Simulation summary

We ran PET-OMat-S (machine-learned potential) on Ti2PdNiSi4 in Pm and found that its E_form is -0.45 eV atom⁻¹.
We ran MACE-MPA-0 (machine-learned potential) on B4Sb3P in P-43m (remark: without LO-TO splitting) and found that its highest-frequency Γ mode without LO–TO splitting is 480 1/cm.
When WMo3Se2Te6 in Pm is calculated with rev-vdW-DF2, the theoretical VBM–CBM gap is 0.72 eV.
When BeZnSeTe in P3m1, No. 156 is calculated with PBE (remark: without LO-TO splitting), the highest-frequency Γ mode without LO–TO splitting is 492 1/cm.
When AlN in F-43m is calculated with PET-MAD-S 1.6 (machine-learned potential), the Vickers hardness (empirical model) is 20.00 GPa, the polycrystalline longitudinal elastic wave velocity v_l is 10.63 km/s, the S-wave velocity of the polycrystalline material is 6.372 km/s and the θ_D from the mean sound velocity is 960.5 K. When AlN (P63mc) is measured, the longitudinal speed of sound is 10.73 km/s (ceramic, sample density 3.254 g/cm3), the transverse speed of sound is 6360 m/s and the Debye temperature is 1150 K (298 K). When AlN (wurtzite, P63mc) is measured, the Knoop hardness is 1200 kgf/mm² (300 K).
We ran LDA on In4P2AsSb in P-42m (remark: without LO-TO splitting) and found that its highest-frequency Γ mode without LO–TO splitting is 302 1/cm.
When TlO4Cl in F-43m, No. 216 is calculated with GLLB-SC, the average electron effective mass is 0.88 m_0.
When Zn2PBr in P-6m2 is calculated with LDA, the lowest zone-center optical phonon frequency (negative if imaginary) is -131.8 1/cm.